When Ca2BC2 (I4/mmm) is calculated with r²SCAN, the ΔEf is -0.15 eV atom⁻¹.